DFT results

Compound & Symmetry & Method & Bulk modulus [GPa] \\
\hline
Sn2BaCaO6 & No. 123 & SevenNet-l3i5+D3(BJ) (machine-learned potential) & 148 \\